Computed values

[CCSD(T)//PBE0-D3(BJ)] gas-phase reaction BMe2(CF3) → BMe(CF3) + Me (remark: not checked against measurements): DH_298 (bond dissociation enthalpy) = 448.9 kJ/mol
[r2SCAN] amorphous InGaZnO4 cooled from the melt at 3 K/ps, O atom (bonded to 1 In and 2 Ga; 3.58 Å from the defect) at interstitial H (charge -1; as H on metal; nearest metals Ga at 1.7 Å, Zn at 1.9 Å, Ga at 2.4 Å, Ga at 2.6 Å and Ga at 3.2 Å) (remark: such values missed their lab check; a learned potential made the glass; usually not the lowest form at this charge): C_Q(¹⁷O) = 5.92 MHz, quadrupolar asymmetry = 0.59
[ωB97M-V//ωB97X-D3(BJ)] gas-phase fragmentation reaction [MoBr(CO)]⁺ → [CO]⁺ + MoBr (remark: not checked against measurements): energy change on dissociation at 0 K = 7.63 eV
[HSE06] 4H-CSi (P63mc), complex of an As substitutional on Si and a F substitutional on C, global-minimum configuration found for each charge state (remark: not checked against measurements): algebraically smallest eigenvalue of P_ij, the elastic dipole tensor, in the 0 charge state (positive if the crystal expands) = -6.9 eV, second-largest principal component of the elastic dipole tensor for charge state 0 (positive if the defect expands the lattice) = 15.5 eV, largest principal value of the elastic dipole tensor in charge state 0 (positive for lattice expansion) = 29.3 eV